First-principles data

[r²SCAN+rVV10] TbBiTe3 (R3m) (remark: 4f moments left out): magnetization M = 0.00 μB per atom
[r2SCAN] Mg14AgAl (P4/mmm): formation energy per atom = 0.00 eV atom⁻¹